Computed values

PBE+D3(BJ) predicts that cinnabar-type HgSe (space group P3221) (+0.75% biaxial strain in the (0001) plane) has a strain normal to the (0001) plane of -0.606 %.
DFT-PBE predicts that VLi8O6 (space group R-3) (+2% biaxial strain in the (0001) plane) has a strain normal to the (0001) plane of -1.262 %.
DFT-PBE predicts that Ga7PAs6 (space group R3m) (-3.6% biaxial strain in the (0001) plane) has a strain normal to the (0001) plane of 1.593 %.
DFT-PBE gives TiAs (space group P6_3/mmc) (+2% biaxial strain in the (0001) plane) a strain normal to the (0001) plane of -1.746 %.
DFT-PBE gives CoMnC2O6 (space group R-3) (-2.25% biaxial strain in the (0001) plane) a strain normal to the (0001) plane of 2.381 %.
DFT-PBEsol gives HgCdSSe (space group R3m) (-1% biaxial strain in the (0001) plane) a strain normal to the (0001) plane of 0.917 %.
DFT (LDA) gives GeS (space group R3m) (+0.75% biaxial strain in the (0001) plane) a strain normal to the (0001) plane of -0.816 %.
DFT-PBEsol gives Mg2Zn2S3Se (space group P3m1) (+1.6% biaxial strain in the (0001) plane) a strain normal to the (0001) plane of -1.270 %.
rev-vdW-DF2 predicts that GeSb2SeTe3 (space group R3m) (+0.8% biaxial strain in the (0001) plane) has a strain normal to the (0001) plane of -0.871 %.
PBE+D3(BJ) gives Sn2TiS6 (space group P-3m1) (+1.6% biaxial strain in the (0001) plane) a strain normal to the (0001) plane of -1.183 %.
DFT-PBE predicts that TaAs (space group P-6m2) (+3% biaxial strain in the (0001) plane) has a strain normal to the (0001) plane of -2.263 %.
DFT-PBE predicts that GaInZn2O5 (space group P6_3/mmc) (+3% biaxial strain in the (0001) plane) has a strain normal to the (0001) plane of -2.711 %.
rev-vdW-DF2 gives VMo3Te8 (space group P-6m2) (-3% biaxial strain in the (0001) plane) a strain normal to the (0001) plane of 2.111 %.
DFT-PBEsol predicts that wurtzite BeSe (+3% biaxial strain in the (0001) plane) has a strain normal to the (0001) plane of -1.022 %.
DFT-PBE predicts that AlGa3InSb5 (space group R3m) (+2% biaxial strain in the (0001) plane) has a strain normal to the (0001) plane of -1.005 %.
DFT-PBE gives ZnGaInO4 (space group R3m) (+0.75% biaxial strain in the (0001) plane) a strain normal to the (0001) plane of -0.709 %.
DFT-r2SCAN gives calcite-type NiCO3 (-0.5% biaxial strain in the (0001) plane) a strain normal to the (0001) plane of 0.499 %.
DFT-PBE gives AlGa3O6 (space group R3) (-1.5% biaxial strain in the (0001) plane) a strain normal to the (0001) plane of 0.991 %.
DFT-PBEsol predicts that PbMo6S8 (space group R-3) (-1.2% biaxial strain in the (0001) plane) has a strain normal to the (0001) plane of 0.657 %.
DFT-PBEsol gives Mg3SbBi (space group P3m1) (-0.8% biaxial strain in the (0001) plane) a strain normal to the (0001) plane of 0.476 %.
DFT-r2SCAN predicts that 51R-SiC (+1.5% biaxial strain in the (0001) plane) has a strain normal to the (0001) plane of -0.250 %.
DFT-PBE predicts that ScRbO2 (space group P6_3/mmc) (-3% biaxial strain in the (0001) plane) has a strain normal to the (0001) plane of 1.026 %.
DFT-PBEsol gives Li7NbO6 (space group R3) (-1% biaxial strain in the (0001) plane) a strain normal to the (0001) plane of 0.724 %.
DFT-PBE gives GaAlN2 (space group P3m1) (-1.6% biaxial strain in the (0001) plane) a strain normal to the (0001) plane of 0.748 %.